Q: What does DFT-PBEsol give for Ca2Ni2Sm (space group C2/m, monoclinic)?
A: The V/N is 24.3 Å³ per atom.

Q: What does optB86b-vdW give for Mo2CCl2 (space group R-3m)?
A: The magnetic moment is 0.00 μB per atom.

Task: estimate the HSE (33% exact exchange) defect energies in mass action result for SnO grown at 295 °C (anion share 1) with Na at a doping level of 10^17 cm⁻³.
Answer: log₁₀ of the valence-band hole concentration in cm⁻³ 17.00, decimal logarithm of the solubility in atoms per cubic centimetre 18.30 and chemical potential excess over saturation -0.177 eV

Q: What does r2SCAN+D4 give for F2TeTh (space group R3m, rhombohedral)?
A: The magnetic moment is 0.00 μB per atom.